Formula; Symmetry; Case; Method; Average distance from each atom to its closest neighbor [angstrom]; Geometric slab thickness excluding atomic radii [angstrom]; Minimum nearest-neighbour distance [angstrom]
HgZnSSe(110) surface; P222₁; 16.3 Å thick film; HSE; 2.415; 15.04; 2.275